Ta3SiC (Cmcm) / DFT (r2SCAN) / modulus of elasticity in shear 134 GPa / E 341 GPa / lateral contraction ratio ν 0.28 / calculated density 13.7 g/cm3 / bulk modulus of elasticity 254 GPa / universal elastic anisotropy index 0.39
TiZr2N3 (I4/mmm) / DFT (r2SCAN) / modulus of elasticity in shear 161 GPa / E 401 GPa / lateral contraction ratio ν 0.24 / calculated density 6.65 g/cm3 / bulk modulus of elasticity 261 GPa / universal elastic anisotropy index 0.24
FeCoSr4O8 (Cmmm) / r2SCAN+U / modulus of elasticity in shear 70.1 GPa / E 176 GPa / lateral contraction ratio ν 0.26 / calculated density 5.35 g/cm3 / bulk modulus of elasticity 121 GPa / universal elastic anisotropy index 0.05
CuBiAg2F8 (P-1) / DFT (r2SCAN) / modulus of elasticity in shear 20.2 GPa / E 55.2 GPa / lateral contraction ratio ν 0.37 / calculated density 6.30 g/cm3 / bulk modulus of elasticity 68.9 GPa / universal elastic anisotropy index 0.78
In2LaCa3 (Pmc21) / DFT (r2SCAN) / modulus of elasticity in shear 17.2 GPa / E 43.6 GPa / lateral contraction ratio ν 0.27 / calculated density 4.13 g/cm3 / bulk modulus of elasticity 29.9 GPa / universal elastic anisotropy index 1.1
SnPdY2 (P21/m) / DFT (r2SCAN) / modulus of elasticity in shear 36.0 GPa / E 93.5 GPa / lateral contraction ratio ν 0.30 / calculated density 6.61 g/cm3 / bulk modulus of elasticity 75.5 GPa / universal elastic anisotropy index 1.3
Al5ZnV6 (Immm) / DFT (r2SCAN) / modulus of elasticity in shear 82.3 GPa / E 200 GPa / lateral contraction ratio ν 0.21 / calculated density 4.81 g/cm3 / bulk modulus of elasticity 115 GPa / universal elastic anisotropy index 1.2
SnNbTi (Cmcm) / DFT (r2SCAN) / modulus of elasticity in shear 62.0 GPa / E 161 GPa / lateral contraction ratio ν 0.30 / calculated density 7.69 g/cm3 / bulk modulus of elasticity 134 GPa / universal elastic anisotropy index 0.39